{"formula": "Pt5Se4", "sg": "P21/c", "case": "dilute Y impurity", "xc": "r²SCAN", "remark": "it replaces Pt; with a chemical potential of -0.21 eV for the replaced atom", "heat of solution from its element [eV]": -2.65}
{"formula": "Zr3O", "sg": "R32", "case": "neutral oxygen vacancy, Wyckoff 6c, x = 0, y = 0, z = 0.21, oxygen-rich", "xc": "r²SCAN", "unrelaxed formation energy [eV]": 6.15, "change of net moment [μB]": 0.0}
{"formula": "BeCdSi2P4", "sg": "I-4", "case": "(110) surface, P termination above BeSi, from the bulk band edges", "xc": "HSE06", "ionization potential [eV]": 6.11}
{"formula": "TiGeO4", "sg": "P21/c", "case": "hydrogen interstitial", "xc": "r²SCAN with HSE06 band edges", "remark": "further charges may be stable", "transition level above valence band (+1/0) [eV]": 3.03, "transition level below conduction band (+1/0) [eV]": 0.19}
{"formula": "BaLa2PtO5", "sg": "P4/mbm", "case": "lanthanum-site zirconium, at the defect's most favorable μ limit", "xc": "r²SCAN with HSE06 band edges", "remark": "further charges may be stable", "formation energy with Fermi level in mid gap [eV]": 2.70}
{"formula": "Cd0.75Rh0.25Se", "sg": "P63mc", "case": "random alloy", "xc": "r²SCAN+rVV10", "remark": "The cell didn't keep the structure that is given, since its atoms lie 0.40 Å (rms) from their sites, so its values are those of a distorted form; One of its two starts of the spins gave no result, and may have been far lower, so its energies are only upper limits", "mixing energy [meV/atom]": 122.3, "interaction parameter [eV per shared site]": 1.305, "density [g/cm³]": 6.11, "volume above Vegard's law [%]": -1.3}
{"formula": "kesterite Ag2ZnGeS4", "sg": "I-4", "case": "zinc-site vanadium, at the defect's most favorable μ limit", "xc": "r²SCAN with HSE06 band edges", "formation energy with Fermi level in mid gap [eV]": 0.63}
{"formula": "Ti4InN", "sg": "Cmcm", "case": "(010) surface, half a plane of Ti termination above TiInN", "xc": "r²SCAN", "work function [eV]": 3.17}
{"formula": "Sr2InAlS5", "sg": "Cmc21", "case": "(010) surface, half a plane of S termination above S, from the bulk band edges", "xc": "r²SCAN", "electron affinity [eV]": 4.27}
{"formula": "CaIn2", "sg": "P63/mmc", "case": "(10-10) surface, half a plane of Ca termination above In", "xc": "r²SCAN", "surface energy [J/m²]": 0.90}
{"formula": "Bi2In2Se5", "sg": "P-3m1", "xc": "r²SCAN+rVV10", "layer thickness between outermost nuclei [Å]": 13.59, "layer strain when freed [%]": -0.2, "layer spacing in the crystal [Å]": 16.33, "shortest contact between layers [Å]": 3.65}
{"formula": "GeAt2", "sg": "P-3m1", "xc": "r²SCAN+rVV10", "energy above hull [meV/atom]": 0.0, "density [g/cm³]": 7.21, "formation energy with spin-orbit coupling [eV/atom]": -0.083}